Calculated properties

At the LAK on r2SCAN geometries level, an O atom (bonded to 1 In, 1 Ga and 2 Zn; 3.20 Å from the defect) at an O vacancy (charge 0; the missing O was bonded to 1 In, 1 Ga and 2 Zn; nearest metals Zn at 2.1 Å, Ga at 2.2 Å, In at 2.3 Å, Zn at 2.4 Å and Zn at 3.0 Å) in amorphous InGaZnO4 of low density (4.75 g/cm³) (remark: such values missed their lab check; a learned potential made the glass) shows a nuclear quadrupole coupling constant C_Q of ¹⁷O of 3.42 MHz.